DFT results

Task: estimate the r2SCAN result for Mg on Zr's site next to N on O's site in monoclinic ZrO2 [P21/c].
Answer: metastable transition level above valence band (+4/+3) -0.57 eV, metastable transition level above valence band (0/-1) 1.81 eV, metastable transition level above valence band (-1/-2) 1.78 eV and metastable transition level above valence band (-2/-3) 1.69 eV

Q: What does HSE06 give for the Mg-Si pair (Mg_Hf–Si_Hf) in baddeleyite-type hafnium(IV) oxide (remark: the host may rearrange around Mg_Hf–Si_Hf(0))?
A: The metastable transition level above valence band (0/-1) is 1.93 eV and the metastable transition level below conduction band (0/-1) is 3.76 eV.